| formula | symmetry | case | method | result | experiment |
|---|---|---|---|---|---|
| Cu2MgSe4Si | Pmn2_1 | temperature: 300 | Boltzmann equation in the hybrid HSE06 | average κ_L at 300 K (HSE06, BTE) 3.27 W/(m K); smallest principal value of the HSE06 BTE lattice thermal conductivity tensor at 300 K 2.80 W/(m K); κ_L,max/κ_L,min at 300 K (HSE06, BTE) 1.28; mean frequency-normalised phonon linewidth at 300 K from HSE06 Boltzmann transport 2.60 %; proportion of lattice thermal conductivity due to interband phonon tunnelling at 300 K (Boltzmann transport, HSE06) 4.12 % | - |
| Mg2CdZn2Te5 | I-4m2 | temperature: 300 | Boltzmann equation in the hybrid HSE06 | average κ_L at 300 K (HSE06, BTE) 6.47 W/(m K); smallest principal value of the HSE06 BTE lattice thermal conductivity tensor at 300 K 4.41 W/(m K); κ_L,max/κ_L,min at 300 K (HSE06, BTE) 1.70; mean frequency-normalised phonon linewidth at 300 K from HSE06 Boltzmann transport 1.12 %; proportion of lattice thermal conductivity due to interband phonon tunnelling at 300 K (Boltzmann transport, HSE06) 1.38 % | - |
| HgMgTe2 | I-42d | temperature: 300 | Boltzmann equation in the hybrid HSE06 | average κ_L at 300 K (HSE06, BTE) 1.22 W/(m K); smallest principal value of the HSE06 BTE lattice thermal conductivity tensor at 300 K 1.20 W/(m K); κ_L,max/κ_L,min at 300 K (HSE06, BTE) 1.03; mean frequency-normalised phonon linewidth at 300 K from HSE06 Boltzmann transport 3.12 % | - |
| AgInS4Zn2 | I-4 | temperature: 300, grain: 20 | Boltzmann equation in the hybrid HSE06 | average κ_L at 300 K (HSE06, BTE) 5.12 W/(m K); smallest principal value of the HSE06 BTE lattice thermal conductivity tensor at 300 K 4.95 W/(m K); κ_L,max/κ_L,min at 300 K (HSE06, BTE) 1.05; mean frequency-normalised phonon linewidth at 300 K from HSE06 Boltzmann transport 1.48 %; proportion of lattice thermal conductivity due to interband phonon tunnelling at 300 K (Boltzmann transport, HSE06) 1.78 %; κ_l,avg (HSE06, T = 300 K, grain size 20 nm) 1.33 W/(m K) | - |
| BiS2 (bismuth disulfide) | C2/m | temperature: 300 | Boltzmann equation in the hybrid HSE06+D3 | average κ_L at 300 K (HSE06, BTE) 1.65 W/(m K); smallest principal value of the HSE06 BTE lattice thermal conductivity tensor at 300 K 0.97 W/(m K); κ_L,max/κ_L,min at 300 K (HSE06, BTE) 2.33; mean frequency-normalised phonon linewidth at 300 K from HSE06 Boltzmann transport 3.81 %; proportion of lattice thermal conductivity due to interband phonon tunnelling at 300 K (Boltzmann transport, HSE06) 12.37 % | - |
| Hg2MgSe4Zn | I-4 | temperature: 300 | Boltzmann equation in the hybrid HSE06 | average κ_L at 300 K (HSE06, BTE) 1.31 W/(m K); smallest principal value of the HSE06 BTE lattice thermal conductivity tensor at 300 K 1.29 W/(m K); κ_L,max/κ_L,min at 300 K (HSE06, BTE) 1.06; mean frequency-normalised phonon linewidth at 300 K from HSE06 Boltzmann transport 4.03 %; proportion of lattice thermal conductivity due to interband phonon tunnelling at 300 K (Boltzmann transport, HSE06) 7.30 % | - |
| diboron trioxide-I | - | temperature: 300 | Boltzmann equation in the hybrid HSE06 | average κ_L at 300 K (HSE06, BTE) 6.94 W/(m K); smallest principal value of the HSE06 BTE lattice thermal conductivity tensor at 300 K 3.55 W/(m K); κ_L,max/κ_L,min at 300 K (HSE06, BTE) 2.43; mean frequency-normalised phonon linewidth at 300 K from HSE06 Boltzmann transport 1.52 %; proportion of lattice thermal conductivity due to interband phonon tunnelling at 300 K (Boltzmann transport, HSE06) 5.77 % | B2O3 (amorphous): thermal conductivity = 0.58 W/(m K) (300 K) |
| AlSiTe3 | P-31m | temperature: 300 | Boltzmann equation in the hybrid HSE06+D3 | average κ_L at 300 K (HSE06, BTE) 5.47 W/(m K); smallest principal value of the HSE06 BTE lattice thermal conductivity tensor at 300 K 1.72 W/(m K); κ_L,max/κ_L,min at 300 K (HSE06, BTE) 4.26; mean frequency-normalised phonon linewidth at 300 K from HSE06 Boltzmann transport 1.34 %; proportion of lattice thermal conductivity due to interband phonon tunnelling at 300 K (Boltzmann transport, HSE06) 2.48 % | - |